First-principles data

Ga₂MgTe₄ (C2, #5) by HSE06 hybrid DFT (remark: doubtful: it includes the strain energy of another functional's geometry) -> energy relative to the I-42m ordering -25.29 meV atom⁻¹
sodium manganese(III) oxide (NaMnO₂) (P2/c, #13), +1.5% uniaxial strain along [001] by DFT (PBEsol) -> calculated energy band gap 1.32 eV
RuCr₈ (I4/mmm, #139), +3% biaxial strain in the (001) plane by DFT (PBEsol) -> N(E) within ~0.2 eV of EF 1.065 states/eV per atom, energy relative to the unstrained structure 33.37 meV atom⁻¹, average in-plane stress (tensile positive) 15.01 GPa
Te₂PtS₆ (C2/m, #12), +0.75% uniaxial strain along [010] by rev-vdW-DF2 -> energy relative to the unstrained structure 0.381 meV atom⁻¹, applied uniaxial stress (σ > 0 for tension) 0.727 GPa
InB₃N₄ (Cm, #8) by AM05 -> calculated energy band gap 0.22 eV
Ir₄V₂Ti₂ScY (C222, #21), -4.5% biaxial strain in the (001) plane by HISS -> N(E) within ~0.2 eV of EF 0.362 states/eV per atom, energy relative to the unstrained structure 67.11 meV atom⁻¹, average in-plane stress (tensile positive) -13.42 GPa
MoTiHf₄ (Amm2, #38), at 2 GPa by PET-MAD-S 1.6 (machine-learned potential) -> cell volume per atom 20.0 Å^3/atom
Cu₂ScLuO₂Se₂ (P4mm, #99), -1.5% uniaxial strain along [110] by DFT (PBEsol) -> hole eff. mass (directional harmonic avg.) 0.485 m_e, median optical transition energy 4.754 eV, energy relative to the unstrained structure 1.627 meV atom⁻¹, applied uniaxial stress (σ > 0 for tension) -2.266 GPa
orthorhombic Sb2Se3 (Pnma), +1.5% shear strain between [001] and [010] by rev-vdW-DF2 -> average electron effective mass 0.41 m_e [measured: unstrained Sb2Se3 (Pnma): electron mass 2.2 m_e]
RuF₂Br₂ (Cmmm, #65) by MS-PBEl (remark: not the ground state; doubtful) -> hole eff. mass (directional harmonic avg.) 1.305 m_e
C₆H₉FO₄ (P2₁2₁2₁, #19), at 2 GPa by GW (G₀W₀@r²SCAN) -> calculated energy band gap 7.81 eV
C₄H₁₂F₄O₂Se₂Sn₂ (P-1, #2), at 2 GPa by SCAN+rVV10 -> calculated energy band gap 3.87 eV
ZrPt₃O (Pm-3m, #221) by vdW-DF2 -> B0 144 GPa
MoRe₂S₆, 2D sheet by DFT (PBEsol) -> N(E) within ~0.2 eV of EF 0.803 states/eV per atom
Pt₂Co₄Fe₂Mn (P3m1, #156), +1% biaxial strain in the (0001) plane by HSE06 hybrid DFT (remark: doubtful: the cells may be in different spin or electronic states, so their differences needn't come from the stated change) -> net magnetization 2.10 Bohr magnetons per atom
GaNiPd₂ (P4/mmm, #123) by PBEsol+DMFT -> max. d-shell μ_inst 1.050 Bohr magnetons